Computed values

diamond cubic Si [Fd-3m], C on Si's site next to interstitial F, charge 0, spin 1/2, about Cs symmetry, nucleus: Si with 1 F at 1.75 Å and 3 Si at 2.33 Å, 3.54 Å from the atom with the most spin; DFT-HSE06 (remark: this charge is never the stable one; probably depends on the cell's size); net spin within the atom's Voronoi cell 0.009 electrons; N$_s$↑ − N$_s$↓ in the atom's PAW sphere 0.002 electrons; PAW-sphere p spin population of the atom 0.003 electrons
α-quartz silicon(IV) oxide [P3$_2$21, #154], pair made of As substituting for Si and a native O interstitial (As$_{\mathrm{Si}}$–O$_{\mathrm{i}}$), charge 0, spin 1/2, about C1 symmetry, nucleus: Si with 4 O at 1.61 to 1.62 Å, 3.02 Å from the atom with the most spin; r2SCAN on HSE06 geometries; net spin within the atom's Voronoi cell 0.000 electrons
4H-carborundum, pair made of a C vacancy and a Si vacancy (V$_{\mathrm{C}}$–V$_{\mathrm{Si}}$), 4H polytype, charge +1, spin 3/2, on the hexagonal site of C and the hexagonal site of Si, about C3v symmetry, nucleus: Si with 4 C at 1.84 to 1.90 Å, 1.84 Å from the atom with the most spin, mean of 6 alike; PBEsol on HSE06 geometries (remark: a state with opposed spins is lower; not HSE06's ground state; not a gapped ground state in this method); net spin within the atom's Voronoi cell 0.017 electrons
monoclinic hafnium(IV) oxide, Fe interstitial defect (Fe$_{\mathrm{i}}$), charge +3, spin 3/2, about Ci symmetry, nucleus: Hf with 7 O at 2.02 to 2.24 Å and 1 Fe at 2.59 Å, 2.59 Å from the atom with the most spin, mean of 2 alike; r2SCAN on HSE06 geometries; net spin within the atom's Voronoi cell -0.009 electrons